Calculated properties

non-crystalline Sb0.49Te0.32Ge0.19
functional: r²SCAN+rVV10
remark: a learned potential made the glass
density d: 5.94 g/cm³

amorphous Si17Ga8Se75
functional: a learned potential
volumetric mass density: 3.660 g/cm³
atom density: 31.681 atoms/nm³
average coordination number: 2.527